DFT results

Calculations on Be16ZrGe15As32 (P-4) with r²SCAN yield an incompressibility of 76 GPa.
With r²SCAN, we obtain for Cr2Er2C3 (C2/m) an incompressibility of 162 GPa.
Calculations on In3GaP4 (P-43m) with r²SCAN+rVV10 yield an incompressibility of 75 GPa.
Calculations on Pd7Fe (Fm-3m) with r²SCAN yield an incompressibility of 187 GPa.
Calculations on Ba3Fe3Ge2NbO14 (P321) with r²SCAN+U yield an incompressibility of 88 GPa.
With r²SCAN, we obtain for Ga4CaO7 (C2/c) an incompressibility of 114 GPa.
Calculations on Pd4LaSi2 (P42/mnm) with r²SCAN yield an incompressibility of 145 GPa.
Calculations on C14 SrMg2 (P63/mmc) with r²SCAN yield an incompressibility of 27 GPa.
With r²SCAN+U+rVV10, we obtain for VAgI3 (R-3) an incompressibility of 24 GPa.
Calculations on Ni3S4 (Fd-3m) with r²SCAN+rVV10 yield an incompressibility of 111 GPa.
Calculations on YRbCs2F6 (Fm-3m) with r²SCAN yield an incompressibility of 32 GPa.
Calculations on Mo6SrTe6 (P-6) with r²SCAN+rVV10 yield an incompressibility of 44 GPa.
Calculations on LiTaTeO6 (R3) with GGA-PBEsol yield an incompressibility of 114 GPa.
With GGA-PBEsol, we obtain for LiV2N3 (Cmcm) an incompressibility of 156 GPa.
Calculations on ZnLiKO2 (C2/m) with r²SCAN yield an incompressibility of 68 GPa.
Calculations on Ni6NdGe4 (P-6m2) with r²SCAN yield an incompressibility of 160 GPa.